Simulation summary

| Compound | Space group | Theory | Theoretical min. direct gap [eV] |
|---|---|---|---|
| BeCd2O3 | Imm2 | DFT-HSE06 | 1.919 |